DFT (r2SCAN) predicts that a freestanding (110) thin film (t = 0.67 nm) of Mo (Im-3m) (3-atomic-layer slab, ordered Cl adsorption on the top side at a coverage of 7.1 × 10¹⁴ atoms/cm², conduction along [1-1-1] at 300 K) (remark: not checked against measurements; the adsorbed atoms are so close that they probably repel and overlap) has a ballistic conductance per unit width for a Fermi level shift of -0.2 eV of 10.0 G₀/nm, a ballistic conductance per unit width for a Fermi level shift of -0.1 eV of 9.79 G₀/nm, a ballistic conductance per unit width for a Fermi level shift of +0.1 eV of 9.70 G₀/nm and a ballistic conductance per unit width for a Fermi level shift of +0.2 eV of 10.3 G₀/nm.

RPBE on rescaled r²SCAN geometries gives a free-standing 1.07 nm thick (0001) film of Ru (P63/mmc) (5 atomic layers, with 7.9 O atoms/nm² adsorbed in an ordered layer on the top face, 300 K, current along [1-100]) (remark: not checked against measurements) a conductance per unit width in the ballistic limit of 18.4 G₀/nm, a specific ballistic conductance G_b/A of 1.33 ×10¹⁵ S/m², an area-normalized ballistic conductance relative to bulk of 0.960, a CRTA conductivity divided by the bulk value at identical τ of 0.667 and a ballistic conductance ratio G/G_clean (same crystallographic direction) of 0.775.

PBEsol + non-self-consistent spin-orbit coupling on rescaled r²SCAN geometries gives a freestanding (10-10) thin film (t = 1.12 nm) of MoP (P-6m2) (8 atomic planes, asymmetric terminations, P-terminated upper surface with an ordered array of 9.7 Cl adatoms per nm², 300 K, current parallel to [0001]) (remark: not checked against measurements; the adsorbed atoms are so close that they probably repel and overlap) a ballistic conductance per unit width for a Fermi level shift of -0.2 eV of 9.89 G₀/nm, a ballistic conductance per unit width for a Fermi level shift of -0.1 eV of 7.86 G₀/nm, a ballistic conductance per unit width for a Fermi level shift of +0.1 eV of 7.42 G₀/nm and a ballistic conductance per unit width for a Fermi level shift of +0.2 eV of 8.04 G₀/nm.

PBEsol + non-self-consistent spin-orbit coupling on rescaled r²SCAN geometries gives a freestanding (110) thin film (t = 1.35 nm) of Rh (Fm-3m) (number of atomic layers: 10, T: 300 K, transport axis: [1-10]) (remark: not checked against measurements; functionals differ widely on its moments) a ballistic conductance per unit width for a Fermi level shift of -0.2 eV of 28.5 G₀/nm, a ballistic conductance per unit width for a Fermi level shift of -0.1 eV of 28.5 G₀/nm, a ballistic conductance per unit width for a Fermi level shift of +0.1 eV of 27.5 G₀/nm and a ballistic conductance per unit width for a Fermi level shift of +0.2 eV of 28.3 G₀/nm.

DFT (r2SCAN) gives a freestanding (111) thin film (t = 1.12 nm) of AlRu (Pm-3m) (conduction along [10-1] at 300 K, ordered array of 6.5 nitrogen adatoms per nm² on the upper face of 13 atomic layers ending in aluminum on both sides) (remark: not checked against measurements; the adsorbed layer is unstable against desorbing as molecules) a conductance per unit width in the ballistic limit of 9.13 G₀/nm, a specific ballistic conductance G_b/A of 0.632 ×10¹⁵ S/m², an area-normalized ballistic conductance relative to bulk of 0.464, a CRTA conductivity divided by the bulk value at identical τ of 0.203 and a ballistic conductance ratio G/G_clean (same crystallographic direction) of 0.848.

PBEsol on rescaled r²SCAN geometries predicts that a freestanding (111) thin film (t = 0.48 nm) of Au (Fm-3m) (number of atomic layers: 2, T: 300 K, transport axis: [1-21]) (remark: not checked against measurements) has a conductance per unit width in the ballistic limit of 5.72 G₀/nm, a specific ballistic conductance G_b/A of 0.940 ×10¹⁵ S/m², an area-normalized ballistic conductance relative to bulk of 1.06 and a CRTA conductivity divided by the bulk value at identical τ of 1.06.

PBEsol on rescaled r²SCAN geometries predicts that a freestanding (100) thin film (t = 0.22 nm) of CoSi (P213) (4 atomic layers, both surfaces Co/Si-terminated and cut 0.87 Å above the next Co/Si plane, T = 300 K, transport along the higher-conductivity in-plane <100> direction) (remark: not checked against measurements; the relaxation wasn't fully converged; functionals differ widely on its moments) has a conductance per unit width in the ballistic limit of 3.05 G₀/nm, a specific ballistic conductance G_b/A of 1.08 ×10¹⁵ S/m², an area-normalized ballistic conductance relative to bulk of 14.3, a CRTA conductivity divided by the bulk value at identical τ of 34.8 and a majority-spin fraction of the ballistic conductance of 44 %.

DFT (r2SCAN) predicts that a freestanding (100) thin film (t = 1.24 nm) of CoSi2 (Fm-3m) (conduction along [001] at 300 K, ordered array of 7.1 chlorine adatoms per nm² on the upper face of 9 atomic layers ending in silicon on both sides) (remark: not checked against measurements) has a conductance per unit width in the ballistic limit of 12.7 G₀/nm, a specific ballistic conductance G_b/A of 0.791 ×10¹⁵ S/m², an area-normalized ballistic conductance relative to bulk of 0.997, a CRTA conductivity divided by the bulk value at identical τ of 0.766 and a ballistic conductance ratio G/G_clean (same crystallographic direction) of 0.864.